According to r2SCAN+rVV10, one potassium adatom on free-standing graphene bearing a Stone-Wales defect (adsorbed state, relaxed) (remark: the spin state depends on the k-mesh) has a μ_K (Hirshfeld) of 0.00 μ_B and a total magnetisation of 0 μ_B.